Simulation summary

Compound & Symmetry & Functional & Result \\
\hline
cubic UB3H12 & No. 226 & r2SCAN & magnitude of the U spin magnetic moment with spin-orbit coupling 2.31 μ_B; total spin magnetization with SOC 2.91 μB per formula unit \\
orthorhombic Pd3Ti2 & No. 63 & r2SCAN & electric field gradient (EFG) Vzz at titanium nuclei 1.02 ×10²¹ V/m²; titanium electric field gradient (EFG) asymmetry parameter 0.27; absolute value of the nuclear quadrupole coupling constant of titanium 6.07 MHz; position of the highest-frequency peak in the titanium NQR spectrum 1.29 MHz \\
MgPdPtAu & Pmmm & r2SCAN & first-neighbor distance r(Mg–Pd) 2.80 angstrom; first-neighbor distance r(Pt–Au) 2.80 angstrom \\
rhombohedral OsInMg2O6 & No. 146 & r2SCAN & hole effective mass in the ab plane 5.3 m_e; hole effective mass along the c axis 6.8 m_e \\
tetragonal Zn4Au8Ba & No. 139 & r2SCAN & mean atoms-in-molecules (AIM) basin volume for Ba 22.1 Å3; mean atoms-in-molecules (AIM) basin volume for Au 20.8 Å3; mean atoms-in-molecules (AIM) basin volume for Zn 12.2 Å3 \\
triclinic Y2S6O21 & No. 2 & r²SCAN shifted to the HSE06 gap & static index of refraction (electronic only) 1.63; clamped-ion dielectric permittivity ε(∞) 2.67; index of refraction n for 589 nm light 1.65; long-wavelength refractive-index anisotropy 0.016; double refraction for 589 nm light 0.017; reciprocal dispersive power 73 \\
trigonal Ga2YGe2 & No. 164 & r2SCAN & real permittivity ε′ at 633 nm 3.0; imaginary part of the relative permittivity at 633 nm 23 \\
triclinic RuHg2RbBr8 & No. 2 & r²SCAN+rVV10 & electron effective mass along a direction 3° from [1−11] 3.9 m_e; electron effective mass along a direction 6° from [1−1−1] 9.0 m_e; electron effective mass along a direction 16° from [110] 17 m_e \\
orthorhombic Ir5W3 & No. 65 & r2SCAN & unscreened intraband plasma energy 5.06 eV; unscreened plasma energy (minimum over polarisation directions) 4.88 eV; lowest plasmon excitation energy 14.28 eV; plasmonic quality factor −ε1/ε2 at 633 nm 0.05; percentage of solar radiation absorbed by an opaque slab 34 %; daylight transmittance of a 10 nm film 13 % \\
YFeRhGe2 & I-4m2 & r2SCAN & mean atoms-in-molecules (AIM) charge on Y 1.73 e; mean atoms-in-molecules (AIM) charge on Fe 0.34 e; mean atoms-in-molecules (AIM) charge on Rh -0.86 e; mean atoms-in-molecules (AIM) charge on Ge -0.61 e \\
Mg6RhIr2 & P-3m1 & r2SCAN & mean atoms-in-molecules (AIM) basin volume for Mg 6.0 Å3; mean atoms-in-molecules (AIM) basin volume for Rh 26.2 Å3; mean atoms-in-molecules (AIM) basin volume for Ir 42.4 Å3 \\
tetragonal Sn4Ni15V & No. 123 & r2SCAN & ΔEf -0.1 eV atom⁻¹ \\